Simulation summary

## HfSHBr, In_Hf in a sheet, 1 in 9
DFT-LDA results
remark: doubtful
electron work function: 6.55 eV

## CrAs2 (Cmc21), (110) facet, 8.8 Å film
r2SCAN+rVV10 results
electron work function: 4.26 eV

## Pt4S4Se3Te (Pm), V_S^{×} (site 3 of 4), 24-atom cell, from the pure elements
r2SCAN+D3(BJ)-ATM results
remark: doubtful: it includes the strain energy of another functional's geometry
formation enthalpy: 2.08 eV

## WTiSiGe3 (C2)
GGA-PBEsol results
density of states N(E) averaged over approximately E_F ± 0.4 eV: 0.427 states/eV per atom